First-principles data

tetragonal Ni3P(110)/rhombohedral MgPSe3(0001); r²SCAN+rVV10 (remark: this method failed a lab check: work of separation); work of separation per unit area: 0.688 J/m^2
hexagonal C(0001)/SnSe(010) [Cmcm], fit 2; r²SCAN+rVV10; shortest nearest-neighbor distance across the interface: 3.55 Å; interface dipole: -0.0254 eV
hexagonal MnTe(11-20)/cubic BP(110); r²SCAN+rVV10; work of separation per unit area: 0.782 J/m^2; shortest nearest-neighbor distance across the interface: 2.30 Å; interface dipole: -0.506 eV
WSSe on WSi2N4; r²SCAN+rVV10; E_bind: 19.4 meV/Å^2; interlayer distance d: 3.36 Å; interface dipole: 0.129 eV